DFT results

[SevenNet-l3i5 (machine-learned potential)] HZO (No. 166): ΔEf = -3.37 eV atom⁻¹
[DFT (r2SCAN)] GaAlNP (No. 156), +0.8% (0001) biaxial strain: energy relative to the unstrained structure = 1.489 meV/atom, average in-plane stress (tensile positive) = 1.939 GPa
[PET-OMat-S (machine-learned potential)] PdMnSbBi (P3m1), -1.5% biaxial strain in the (0001) plane: energy relative to the unstrained structure = 2.470 meV/atom, average in-plane stress (tensile positive) = -1.158 GPa
[Stillinger-Weber (force field)] Zn2SeTe (No. 156) (remark: without LO-TO splitting): highest phonon wavenumber at q = 0 (without LO–TO splitting) = 314 cm^-1